Pt6Ga8Si (10-11) surface (space group R-3, #148), 11.7-Å-thick slab
functional: MS0
N(E) within ~0.2 eV of E_F: 0.301 states/eV per atom

Zr5Zn (110) surface (space group P4/mmm, #123), 4.5-Å-thick slab
functional: r2SCAN meta-GGA
N(E) within ~0.2 eV of E_F: 1.181 states/eV per atom

Co4Ni (space group Immm)
functional: HSE06 hybrid DFT
N(E) within ~0.2 eV of E_F: 0.330 states/eV per atom
spin polarization near E_F: -33.40 %
maximum site-projected spin moment: 2.064 μ_B

BaPd2Ag4 (space group I4/mmm, #139)
functional: r2SCAN meta-GGA
N(E) within ~0.2 eV of E_F: 0.306 states/eV per atom

BaIrRhB2 (100) surface (space group I-4m2, #119), 3.9-Å-thick slab
functional: GGA-PBEsol
remark: doubtful
N(E) within ~0.2 eV of E_F: 0.561 states/eV per atom

YAuSi (space group P63mc), (11-20) surface, 10.6 Å film
functional: HISS+SOC
N(E) within ~0.2 eV of E_F: 0.210 states/eV per atom

NaZrS2 (11-20) surface (space group R-3m, #166), 7.2-Å-thick slab
functional: GGA-PBEsol
N(E) within ~0.2 eV of E_F: 0.363 states/eV per atom

Mo2RhNi (110) surface (space group Pmmm, #47), 8.8-Å-thick slab
functional: DFT-LDA
N(E) within ~0.2 eV of E_F: 1.009 states/eV per atom

PtIn2, (101)-oriented film, approximately 11 Å thick, with Cd on the outermost In sites
functional: rev-vdW-DF2
N(E) within ~0.2 eV of E_F: 0.491 states/eV per atom

ScPtPdIn (110) surface (space group F-43m, #216), 9.2-Å-thick slab
functional: r2SCAN+SOC
remark: doubtful
N(E) within ~0.2 eV of E_F: 0.460 states/eV per atom

Ba3Pd2Ga2 (100) surface (space group Immm, #71), 8.7-Å-thick slab
functional: HSE12
N(E) within ~0.2 eV of E_F: 0.562 states/eV per atom

Ba2SrZn2Ga2 (space group R-3m, #166)
functional: r2SCAN meta-GGA
N(E) within ~0.2 eV of E_F: 0.751 states/eV per atom

Nb3Rh (110) surface (space group Fm-3m, #225), 9.0-Å-thick slab
functional: GGA-PBEsol
N(E) within ~0.2 eV of E_F: 0.883 states/eV per atom

Zr4Sb2AsP (space group P-3m1, #164)
functional: GGA-PBEsol
N(E) within ~0.2 eV of E_F: 0.248 states/eV per atom
Voigt–Reuss–Hill shear modulus: 67.83 GPa
isotropic Young's modulus in the Voigt–Reuss–Hill (VRH) scheme: 171.4 GPa
elastic modulus C11: 175.6 GPa
elastic modulus C12: 80.43 GPa
elastic modulus C13: 96.35 GPa

Y4ScAu5 (space group P4/mmm), (110) surface, 7.4 Å film
functional: GGA-PBEsol
N(E) within ~0.2 eV of E_F: 0.869 states/eV per atom

LaScCu4 (space group P6/mmm, #191)
functional: HISS
N(E) within ~0.2 eV of E_F: 0.541 states/eV per atom

ordered Zr0.75Ti0.25As (11-20) surface (space group P3m1, #156), 9.3-Å-thick slab
functional: DFT-LDA
N(E) within ~0.2 eV of E_F: 0.633 states/eV per atom

Rh3Sn (10-10) surface (space group P6_3/mmc, #194), 14.5-Å-thick slab
functional: GGA-PBEsol
remark: doubtful
N(E) within ~0.2 eV of E_F: 0.851 states/eV per atom

BaAuGa2, (11-20) film, about 9 Å thick (on the ordered crystal's own axes)
functional: SCAN+rVV10
N(E) within ~0.2 eV of E_F: 0.484 states/eV per atom

Ca2RhAl (space group R3m), (11-20) surface, 8.4 Å film
functional: GGA-PBEsol
remark: doubtful
N(E) within ~0.2 eV of E_F: 0.677 states/eV per atom

CaRhSiN (100) surface (space group P4/nmm, #129), 7.7-Å-thick slab
functional: r2SCAN meta-GGA
remark: doubtful
N(E) within ~0.2 eV of E_F: 0.231 states/eV per atom

Pt3Ge2Si2 (001) surface (space group C2/m, #12), 10.0-Å-thick slab
functional: r2SCAN+SOC
N(E) within ~0.2 eV of E_F: 0.382 states/eV per atom

Ca2Ir2Ni (space group Immm, #71)
functional: v2-sregTM
N(E) within ~0.2 eV of E_F: 0.524 states/eV per atom

Ni3In (0001) surface (space group P6_3/mmc, #194), 4.2-Å-thick slab
functional: HSE12s
N(E) within ~0.2 eV of E_F: 0.328 states/eV per atom
spin polarization near E_F: -10.75 %
maximum site-projected spin moment: 0.998 μ_B